DFT results

| Crystal | Case | Method | Remark | Bond distance R(Ru–O) [Å] | Smallest bonded Ru–Ru distance [Å] | Longest Ru–Ru bond length [Å] | Shortest Ru–C_ads bond distance [Å] | Maximum Ru–C bond distance to the adsorbate [Å] |
|---|---|---|---|---|---|---|---|---|
| (0001) face of ruthenium with 25% of its hcp hollows filled by oxygen in a 2×2 superstructure | surface Ru atom (bonded to O and 9 Ru, and to 2 C of the adsorbate; 0.9 Å below the adsorbate-free surface's top heavy atom) beside intact adsorbed RuCpEt(CO)2, θ = 0.99 nm⁻² | r2SCAN+rVV10 | at best metastable, as a reacted form is lower | 2.04 | 2.65 | 2.85 | 2.21 | 2.23 |